Calculated properties

Task: estimate the SevenNet-l3i5 (machine-learned potential) result for RbIrSe2 in R3m, No. 160.
Answer: lowest zone-centre optic mode frequency (negative when imaginary) 60.53 cm⁻¹

Q: What does GGA-PBEsol give for RaAg2Cl6 in Immm, No. 71?
A: The D(E) averaged from about 0.2 eV below to about 0.2 eV above EF is 0.383 states/eV per atom, the shear modulus (VRH average) is 7.59 GPa, the Hill-averaged Young's modulus is 21.24 GPa, the VRH Poisson's ratio is 0.399, the polycrystalline longitudinal elastic wave velocity vl is 3.135 km s⁻¹ and the transverse wave speed cT in a polycrystalline solid is 1.286 km s⁻¹.

Q: What does PBEsol+SOC give for IrAg2Co3 in P2/m, No. 10?
A: The total magnetic moment per atom is 1.0 μB per atom.

Task: estimate the r²SCAN+D3(BJ) result for Ba2As2O7 in Imma.
Answer: ΔEf -2.0 eV atom⁻¹

Task: estimate the MACE-MPA-0 (machine-learned potential) result for SrCdSbH in P3m1.
Answer: shear modulus (VRH average) 22.94 GPa, Hill-averaged Young's modulus 57.38 GPa, c11 87.39 GPa, c12 34.59 GPa, c13 20.94 GPa and c33 43.66 GPa

Task: estimate the r²SCAN result for Li2MgGeTe4 in I-4.
Answer: lowest zone-centre optic mode frequency (negative when imaginary) 45.14 cm⁻¹, mean clamped-ion dielectric constant 6.072 and directionally averaged long-wavelength refractive index 2.464

Q: What does PET-MAD-S 1.6 (machine-learned potential) give for TiRhCu2 in P4/mmm, No. 123?
A: The volume is 13 Å³ per atom.

Q: What does r²SCAN give for Ca2AlSn3Ge4 in Cm?
A: The volume is 25 Å³ per atom.

Task: estimate the HSE result for Ti3S in R-3c.
Answer: volume 17 Å³ per atom

Q: What does PET-MAD-S 1.6 (machine-learned potential) give for GeSnSSe in R-3m?
A: The lowest zone-centre optic mode frequency (negative when imaginary) is -92.20 cm⁻¹.

Q: What does GFN1-xTB (tight binding) give for RuCu8 in I4/mmm, No. 139 (P = 12 GPa) (remark: without LO-TO splitting)?
A: The highest-frequency Γ mode without LO–TO splitting is 194 cm⁻¹.

Q: What does r²SCAN+D3(BJ) give for TiPtS3Se in P3m1 (+1.6% biaxial strain in the (0001) plane)?
A: The lowest zone-centre optic mode frequency (negative when imaginary) is 35.12 cm⁻¹.

Task: estimate the vdW-DF-cx result for BaCO3 in C2/m, No. 12.
Answer: calculated band gap 4.3 eV

Task: estimate the optB88-vdW result for BiSO in I4/mmm, No. 139.
Answer: reciprocal of the direction-averaged inverse hole effective mass 0.276 m0

Task: estimate the rVV10 result for HfTiSe2Te2 in P3m1, No. 156 ((0001) in-plane biaxial strain of -2%).
Answer: volume 26 Å³ per atom

Task: estimate the GGA-PBEsol result for CdZnS2 in P63mc, No. 186.
Answer: lowest zone-centre optic mode frequency (negative when imaginary) 36.56 cm⁻¹, directionally averaged lattice thermal conductivity κL at room temperature 9.604 W/(m·K), κL perpendicular to c at room temperature 9.937 W/(m·K), lattice thermal conductivity in the c direction at room temperature 8.938 W/(m·K) and isotropic average of the lattice thermal conductivity tensor at room temperature in the absence of isotopic disorder 10.10 W/(m·K)